Crystal	Symmetry	Functional	Energy of formation [eV per atom]
ZrHf2N	P4/nmm	DFT (PBEsol)	-0.97